Computed values

Compound  Symmetry  System  Method  Result
Bi3Sb2Se  C2/m  -  SOGGA  cell volume per atom 29.5 Å3/atom
tetragonal Co₂ZrSi₂  I4/mmm  Sr_Zr, 1 in every 5 substituted  vdW-DF2  DOS within ~0.4 eV of EF 0.589 states/eV per atom
YNbO4  P2/c  (010) surface, 10.8 Å film  HSEsol  ionization energy 8.18 eV
orthorhombic Cs₄Cu₃AgO₄  Fmm2  -  PBEsol  effective mass of electrons 0.37 m₀